PBEsol on r²SCAN geometries predicts that Zn solute in TaN [P-6m2] (rich limits set by the pure elements or spontaneous vacancies, ignoring other compounds) (remark: the same calculation in r2SCAN missed its lab check; may not be converged with the cell's size; this route is in doubt) has an equilibrium activation energy of diffusion by N vacancies, from its most stable site (Ta-rich) of 7.41 eV and an equilibrium activation energy of diffusion by N vacancies, from its most stable site (N-rich) of 15.41 eV.